First-principles data

Within DFT-r2SCAN, K₅TiVOF₁₂ (space group Cm, monoclinic) is found to have a formation energy of -3.23 eV atom⁻¹.
Within r²SCAN+rVV10, Zn₂MnWS₆ (space group P3, trigonal) is found to have a formation energy of -0.80 eV atom⁻¹.
Within DFT-HSE06, lanthanum pyrosilicate (space group Pnma, orthorhombic) is found to have a formation energy of -3.35 eV atom⁻¹.
Within DFT-r2SCAN, Ba3Ir2O9 (space group R-3c) is found to have a formation energy of -1.91 eV atom⁻¹.